Computed values

Task: estimate the GGA-PBE result for indium aluminum gallium oxide (InAl$_2$GaO$_6$) in R3 (remark: doubtful: it includes the strain energy of another functional's geometry).
Answer: mixing enthalpy with respect to R3 InGa$_3$O$_6$ and R3 InAl$_3$O$_6$ -0.602 meV per atom